According to vdW-DF3-opt2, AsSCl [P21/m] has a volume of 23.0 Å³ per atom.